{"formula": "C₈H₁₀Cl₃PTi", "sg": "P-1", "xc": "r²SCAN+rVV10", "formation enthalpy [eV atom⁻¹]": -0.40}
{"formula": "LaMg₆Sc", "sg": "P4/mmm", "xc": "DFT-r2SCAN", "formation enthalpy [eV atom⁻¹]": -0.02}